Simulation summary

- K₄US₅ (I4): r2SCAN+rVV10 DOS-weighted average of E − E_VBM over occupied S 3p states -1.35 eV